DFT-PBEsol run on RuW3 (Fm-3m) (remark: without LO-TO splitting) finished: highest zone-center phonon = 188 cm-1
DFT-PBEsol run on AuBa2Cu (R3m) finished: lowest optical phonon at the zone centre (negative if imaginary) = 48.89 cm⁻¹, resistivity from phonons at 300 K (in the basal plane) = 28.04 μΩ cm, resistivity from phonons at 300 K (along c) = 33.15 μΩ cm, electron-phonon coupling constant λ = 0.183, electrons' mean free path at 300 K = 13.75 nm
DFT-r2SCAN run on Br4InK2Na (P2/m) finished: calculated smallest direct gap = 3.371 eV
DFT-HSE06 run on Mg4CdZnO6 (P-3m1) finished: volume = 10.0 Å³/atom